Computed values

K3Ta2S11 (C2/c, monoclinic), (11-1) surface, terminated by KS over KS and S
functional: r2SCAN+rVV10
vertical relaxation of surface sulfur (negative towards the centre of the slab): 0.01 Å
vertical relaxation of surface potassium (negative towards the centre of the slab): -0.17 Å

quartz (SiO2) (P3221, trigonal), Zr_Si–K_i
functional: HSE
remark: the host may rearrange around Zr_Si–K_i(-1); Zr_Si–K_i(-1) may not be converged; shallow levels aren't counted
minimum stable charge: -1 e